Within HISS, Ta5WMn4 (space group P4/mmm) (at 6 GPa) is found to have an electronic DOS in a window of about ±0.2 eV centered on the Fermi energy of 0.290 states/eV per atom.
BaCa6 (space group R-3) was studied in PET-OMat-S (machine-learned potential), where its lowest optical-branch frequency at the BZ center (negative for an imaginary mode) equals 35.33 cm-1.
Within PBEsol, NaLiZnO2 (space group P3m1) is found to have a theoretical band-gap energy of 1.63 eV.
Mo2TaS6 (space group C2/m) was studied in HSE06, where its electronic DOS in a window of about ±0.2 eV centered on the Fermi energy equals 0.115 states/eV per atom.